Calculated properties

crystal, space group, measured, theory, result
PtVO4, I41md, -, HSE06, calculated E_g (direct) 2.40 eV; volumetric mass density 8.42 g/cm³; formation energy with respect to competing phases 3 meV/atom
CsSnS3, "P-1, no. 2", band gap = 2.44 eV (triclinic), HSE06, calculated E_g (direct) 2.87 eV; calculated band gap including spin-orbit coupling 2.72 eV
Ba3SrNb2O9, "P6_3/m, no. 176", -, HSE06, calculated E_g (direct) 5.34 eV; calculated band gap including spin-orbit coupling 5.31 eV; volumetric mass density 5.57 g/cm³; formation energy with respect to competing phases -24 meV/atom
palmierite-type Ba3Nb2O8, -, -, HSE06, calculated E_g (direct) 6.22 eV; calculated band gap including spin-orbit coupling 6.14 eV
BaZnSbF, "P4/nmm, no. 129", -, HSE06, calculated E_g (direct) 0.11 eV; calculated band gap including spin-orbit coupling 0.00 eV
GeO, "P2_12_12_1, no. 19", -, HSE06, calculated E_g (direct) 1.49 eV
PdSnS, P213, -, HSE06, calculated E_g (direct) 0.69 eV; calculated band gap including spin-orbit coupling 0.31 eV
Ba3SeO6, R-3, -, HSE06, calculated E_g (direct) 4.82 eV; calculated band gap including spin-orbit coupling 4.82 eV; volumetric mass density 6.21 g/cm³; formation energy with respect to competing phases 26 meV/atom